First-principles data

When ZnZrNb2O8 (C2/c) (temperature: 300, grain: 20) is calculated with Boltzmann equation in the hybrid HSE06, the orientationally averaged κ_ph at T = 300 K from the BTE with HSE06 force constants is 3.10 W/(m·K), the lowest directional lattice thermal conductivity at 300 K from the Boltzmann transport equation with HSE06 is 1.86 W/(m·K), the lattice thermal conductivity anisotropy ratio κ_max/κ_min at 300 K (BTE, HSE06) is 2.32, the HSE06-BTE average phonon linewidth normalized by frequency at 300 K is 2.85 %, the relative coherence contribution to the lattice thermal conductivity at 300 K (BTE, HSE06) is 21.84 % and the average lattice thermal conductivity at 300 K for a grain size of 20 nm (HSE06) is 2.13 W/(m·K).
We ran HSE on Mg4TeS3 (Pm-3m) and found that its calculated minimum vertical gap between the valence and conduction bands is 2.68 eV, its calculated electronic band gap E_g with SOC included is 2.56 eV, its density is 3.36 g/cm³ and its decomposition energy (negative if stable) is 142 meV atom⁻¹.
We ran r²SCAN on Zr3ZnO (Cmcm) and found that its intrinsic resistivity at 300 K is 55.2 μΩ-cm.
When Li4Sn2H (Cmmm) is calculated with r²SCAN, the E_f is -0.39 eV atom⁻¹.
We ran r2SCAN+rVV10 on Cu2CdGeTeS3 (Cm) and found that its density is 5.18 g/cm³, its decomposition energy (negative if stable) is 39 meV atom⁻¹ and its cohesive energy (E_coh) is 3.58 eV atom⁻¹.
When Ta4Mo (I4/mmm) is calculated with r²SCAN, the average volume per atom is 17.5 Å³/atom.
We ran GGA-PBEsol on wurtzite GaN (P63mc) and found that its density is 6.11 g/cm³ and its decomposition energy (negative if stable) is -582 meV atom⁻¹. As measured, it has a density of 6.1 g/cm³ (298 K).
When the (10-1) face of SiAsN3 (P21) is calculated with r²SCAN, the ionization potential is 7.04 eV.
We ran linear response in r2SCAN on NiPdSn2 (Pmc21) and found that its r2SCAN electron-phonon coupling strength is 0.26.
We ran r2SCAN+U on ZnMoO4 (P2/c) and found that its total magnetic moment per atom is 0.00 μB/atom.
We ran r2SCAN+U on Na2CuFeO4 (P2/m) and found that its calculated bandgap is 0.58 eV.
We ran r2SCAN+rVV10 on alpha-Hf2O(PO4)2 (C2/m) and found that its E_f is -3.16 eV atom⁻¹.
When the (11-21) surface of LaF3 (P63/mmc) is calculated with r²SCAN, the γ_surf is 0.78 J m-2.
We ran r²SCAN on RhSn (P213) and found that its E_f is -0.46 eV atom⁻¹.
We ran HSE on CuAu-I GaAlAs2 and found that its HSE06 lattice thermal conductivity in the a direction at 300 K from the phonon BTE is 44.98 W/(m·K), its lattice thermal conductivity along the b axis at 300 K from the Boltzmann transport equation with HSE06 is 44.98 W/(m·K), its HSE06 lattice thermal conductivity κ_lat in the c direction at 300 K from the phonon Boltzmann equation is 39.25 W/(m·K), its mean free path above which phonons carry half of the heat at 300 K (Boltzmann transport, HSE06) is 264.8 nm, its mean phonon thermal conductivity κ_ph at 300 K for isotopically pure material (Boltzmann transport, HSE06) is 43.85 W/(m·K) and its fraction of the scattering of heat-carrying phonons arising from four-phonon (4ph) processes in an HSE06 Boltzmann transport calculation at 300 K is 10.0 %. When Al0.5Ga0.5As (alloy, F-43m) is measured, the thermal conductivity is 11 W/(m K) (alloy).
When RbCo3O6 (C2/m) is calculated with r²SCAN, the E_f is -1.38 eV atom⁻¹.
We ran r2SCAN, harmonic on KSi2O3N (P6322) and found that its r2SCAN-calculated lowest optical vibrational frequency at Γ (minus sign for imaginary modes) is 64 1/cm, its highest q = 0 phonon frequency from the analytic part of the r2SCAN dynamical matrix is 1378 1/cm, its softest cell-doubling zone-boundary phonon in r2SCAN (imaginary frequencies given as negative) is 39 1/cm, its maximum phonon wavenumber at the r2SCAN level is 1387 1/cm, its phonon DOS centroid (r2SCAN) is 494 1/cm and its upper-to-lower edge frequency ratio of the lowest phonon band gap (r2SCAN, 1 if no gap) is 1.21.
When the (201) surface of CaFe2O4 (Pnma) is calculated with r²SCAN, the γ_surf is 1.27 J m-2.
We ran r2SCAN+rVV10 on Ba2Cd2Bi3 (C2/m) and found that its total magnetic moment per atom is 0.00 μB/atom.
We ran HSE on ν-DyBO3 (remark: 4f levels left out) and found that its calculated bandgap is 7.27 eV.
When MgAlON (Pca21) is calculated with r²SCAN, the r2SCAN phonon thermal conductivity κ_ph in the direction of best heat conduction at 300 K is 77.03 W/(m·K).
We ran r²SCAN on Hf6CN5 (C2/m) and found that its relative spread of the superconducting gap Δ_k across the Fermi surface in r2SCAN is 51 %, its ξ_clean (r²SCAN) is 195 nm, its r2SCAN London penetration depth λ_L in the clean limit is 38 nm, its λ⟨ω²⟩ (r2SCAN) is 983 meV² and its logarithmic average phonon frequency ω_log in r2SCAN is 27.1 meV.
When scheelite-type RbTcO4 is calculated with r²SCAN, the total magnetic moment per atom is 0.00 μB/atom.
We ran r²SCAN on the (211) face of HfZr5Si4 (P4/m) and found that its γ_surf is 2.00 J m-2.
We ran r²SCAN on Ti3Sn2O10 (Cmm2) and found that its total magnetic moment per atom is 0.00 μB/atom.
When orthorhombic SrSnO3 (Pnma) is calculated with r²SCAN, the E_f is -2.48 eV atom⁻¹.
When Ti2V2C3 (C2/c) is calculated with r²SCAN, the E_f is -0.80 eV atom⁻¹.
When Th3AsN3 (R-3) is calculated with r²SCAN (remark: without LO-TO splitting), the highest Γ-point phonon frequency is 562 1/cm.
When the (101) surface of RhCu2Al7 (P4/mnc) is calculated with r²SCAN, the E_vac − E_F is 4.07 eV.
We ran r²SCAN on K2Mg3SiP4 (Ibam) and found that its E_f is -0.71 eV atom⁻¹.
We ran r²SCAN on SnV2O6 (P-31m) and found that its total magnetic moment per atom is 0.22 μB/atom.
We ran r²SCAN on Fe13Ga3 (Pm-3m) and found that its density is 8.06 g/cm³, its decomposition energy (negative if stable) is 23 meV atom⁻¹, its cohesive energy (E_coh) is 4.40 eV atom⁻¹ and its density of states at the Fermi energy is 0.63 per eV per atom.